| crystal | symmetry | case | theory | remark | result |
|---|---|---|---|---|---|
| MgInGaO4 | #74 | - | DFT-PBEsol | - | hole mass (harmonic mean over directions) 1.342 m_e; shear modulus (Hill average) 67.14 GPa; Young's modulus (Hill average) 176.0 GPa; Poisson's ratio (Hill average) 0.311; longitudinal speed of sound in a polycrystal 6.630 km/s |
| CaPbS2 | P4/mmm | - | PW91 | - | hole mass (harmonic mean over directions) 0.132 m_e |
| LiSbTe2 | R-3m | - | DFT-PBE | - | hole mass (harmonic mean over directions) 0.620 m_e |
| YAl3O6 | C2/m | -3.6% biaxial strain in the (001) plane, other dimensions held | DFT-PBE | doubtful | hole mass (harmonic mean over directions) 1.238 m_e |